Calculated properties

[DFT-r2SCAN] Ba3ZnTiWO9 (P63mc) (remark: without LO-TO splitting): highest zone-center phonon = 826 cm⁻¹